Calculated properties

phonons at Γ and the response to a field (r2SCAN) gives the copper gold sulfide CuAuS in Cmcm, no. 63 a static dielectric constant ε_s (AMSET input) of 12.7 and an effective POP energy of 15 meV.